Compound  Space group  Theory  Result
tetragonal Hf₆Ge  I4/mcm, No. 140  r2SCAN  calculated density 12.67 g/cm^3; decomposition energy (negative if stable) 112 meV per atom; energy of cohesion 6.20 eV per atom; electronic DOS g(EF) 0.80 per eV per atom
rhombohedral CoBTe₃  R3̄, No. 148  r²SCAN+rVV10  calculated density 7.21 g/cm^3; decomposition energy (negative if stable) 91 meV per atom; energy of cohesion 3.79 eV per atom; electronic DOS g(EF) 0.38 per eV per atom
trigonal RuCo₂Mg₃  P3̄m1, No. 164  PBEsol  calculated density 5.65 g/cm^3; decomposition energy (negative if stable) 266 meV per atom; electronic DOS g(EF) 0.53 per eV per atom
monoclinic GeBPO₅  P2₁/c, No. 14  r²SCAN+rVV10  calculated density 3.47 g/cm^3; decomposition energy (negative if stable) 65 meV per atom; energy of cohesion 5.70 eV per atom
cubic Mn₂VTa  Fm3̄m, No. 225  r2SCAN  calculated density 10.98 g/cm^3; decomposition energy (negative if stable) 91 meV per atom; energy of cohesion 4.86 eV per atom; electronic DOS g(EF) 0.27 per eV per atom
monoclinic IrBaTe₃  P2₁/c, No. 14  r2SCAN  calculated density 7.06 g/cm^3; decomposition energy (negative if stable) 65 meV per atom; energy of cohesion 4.19 eV per atom; electronic DOS g(EF) 0.29 per eV per atom
EuPtTiTe5  P21/m  r2SCAN  calculated density 7.31 g/cm^3; decomposition energy (negative if stable) 120 meV per atom; energy of cohesion 3.83 eV per atom; electronic DOS g(EF) 0.48 per eV per atom
orthorhombic Pt₃Mo₂  Immm, No. 71  r2SCAN  calculated density 17.02 g/cm^3; energy of cohesion 5.98 eV per atom; electronic DOS g(EF) 0.737 per eV per atom
orthorhombic CrZrGe  Pnma, No. 62  r2SCAN  calculated density 6.93 g/cm^3; decomposition energy (negative if stable) 22 meV per atom; energy of cohesion 4.93 eV per atom; electronic DOS g(EF) 0.60 per eV per atom
monoclinic MnMo₂TaC₂  Pc, No. 7  r2SCAN  calculated density 10.11 g/cm^3; energy of cohesion 6.49 eV per atom; electronic DOS g(EF) 0.427 per eV per atom
triclinic AlNiCo₃Si₃  P1, No. 1  r2SCAN  calculated density 6.62 g/cm^3; decomposition energy (negative if stable) 20 meV per atom; energy of cohesion 5.06 eV per atom; electronic DOS g(EF) 0.18 per eV per atom
triclinic SnFeSe₂O₆  P1, No. 1  r²SCAN+U+rVV10  calculated density 5.09 g/cm^3; decomposition energy (negative if stable) 71 meV per atom